## unmodified molybdenum (110), ordered monolayer of the alkyne C10H18 (R-C≡CH → RCC* + ½ H2, R = octyl), 1-molecule cell, 3.58 molecules/nm²
optB88-vdW on rev-vdW-DF2 geometries results
remark: not checked against measurements
average reaction energy per adsorbate (uncoated surface and gas as reference, negative = favourable): -4.15 eV